Computed values

compound & space group & system & functional & net magnetization [Bohr magnetons per atom] \\
\hline
NdOCl & P4/nmm & +1.5% uniaxial strain along [100] & PBEsol & 1.00 \\